According to r2SCAN, orthorhombic Cl3Cs2CuI3Mn (No. 42) has an electron effective mass of 0.99 mₑ.
According to PBEsol, trigonal ordered NaNbSe1.5S0.5 (No. 156) has an electron effective mass of 0.52 mₑ.
At the PBEsol level, tetragonal Be2P2Sr (No. 139) shows an electron effective mass of 0.37 mₑ.
At the OFR2 level, monoclinic ordered AlAs0.4Sb0.6 (No. 8) (remark: doubtful) shows an electron effective mass of 0.40 mₑ.
At the EV93 level, a 2D sheet of monoclinic ordered Sn0.5Ge0.5SSe (No. 11) (1 layer) (remark: doubtful) shows an electron effective mass of 0.40 mₑ.
At the PBEsol level, monoclinic Ag3Cd2HgP3S12 (No. 5) shows an electron effective mass of 0.28 mₑ.
According to LDA, monoclinic Ba3Bi2Cl3SbSr3 (No. 8) has an electron effective mass of 0.19 mₑ.
According to r2SCAN+D3(BJ)-ATM, ZnCd5S5Se (P2) has an electron effective mass of 0.15 mₑ.
At the r2SCAN+D3(BJ) level, monoclinic BiSb3Se2Te4 (No. 6) (remark: doubtful: the gap is so narrow that the bands may be inverted) shows an electron effective mass of 0.09 mₑ.
At the r2SCAN+D3(BJ) level, a sheet of GeBiTe3 (P-31m) (4 layers) (remark: doubtful) shows an electron effective mass of 0.25 mₑ.
According to optPBE-vdW, orthorhombic ordered Mg0.875Zn0.125Se0.125Te0.875 (No. 25) has an electron effective mass of 0.18 mₑ.
According to PBEsol, Cd3Zn3Se5Te (Cm) has an electron effective mass of 0.07 mₑ.
At the r2SCAN level, tetragonal AsBrSr2 (No. 141) shows an electron effective mass of 0.39 mₑ.
According to vdW-DF3-opt2, tetragonal BrH8ISb2 (No. 99) (remark: doubtful) has an electron effective mass of 0.46 mₑ.
At the PBEsol+D3(BJ) level, a 2D sheet of monoclinic ordered GaSe0.5S0.5 (No. 6) (1 layer) shows an electron effective mass of 0.20 mₑ.
According to PBEsol, monoclinic AuSbTe (No. 15) has an electron effective mass of 0.15 mₑ.
At the rev-vdW-DF2 level, tetragonal AuRbS2 (No. 127) shows an electron effective mass of 0.66 mₑ.
According to WC, monoclinic Ba2Mg3O6Sr (No. 5) has an electron effective mass of 0.38 mₑ.
According to rSCAN, CsLaSnF6 (P321) has an electron effective mass of 1.86 mₑ.
According to HISS, a 2D sheet of monoclinic F8Ge2Zr (No. 12) (2 layers) (remark: doubtful) has an electron effective mass of 3.32 mₑ.
According to HSE03, Ba2AgSbO6 (I4/m) has an electron effective mass of 4.07 mₑ.
At the r2SCAN+D3(BJ)-ATM level, monoclinic ordered Si0.75Ge0.25S (No. 8) (remark: doubtful: the gap is so narrow that the bands may be inverted) shows an electron effective mass of 0.26 mₑ.
According to r2SCAN+D3(BJ)-ATM, RhAl3S6 (R-3) has an electron effective mass of 0.70 mₑ.
According to r2SCAN, orthorhombic O3SiZn (No. 38) has an electron effective mass of 0.43 mₑ.
At the mTASK level, a 2D sheet of monoclinic HfSSe (No. 12) (3 layers) shows an electron effective mass of 0.41 mₑ.
According to r2SCAN, monoclinic ordered Al0.75Ga0.25P0.25As0.75 (No. 8) (remark: doubtful) has an electron effective mass of 0.31 mₑ.
At the r2SCAN level, monoclinic ordered Cd0.125Hg0.125Zn0.75Te0.125Se0.875 (No. 8) shows an electron effective mass of 0.10 mₑ.
According to r2SCAN, trigonal BeMgTe3Zn (No. 156) has an electron effective mass of 0.17 mₑ.
At the SCAN level, rosiaite-type CaO6Sb2 shows an electron effective mass of 0.40 mₑ.
According to LDA, tetragonal Pb4SnTe5 (No. 139) has an electron effective mass of 0.12 mₑ.
According to mBEEF, CsSbF4 (C2) has an electron effective mass of 1.34 mₑ.
According to r2SCAN, orthorhombic HfMgO5Ti (No. 36) (remark: doubtful) has an electron effective mass of 2.65 mₑ.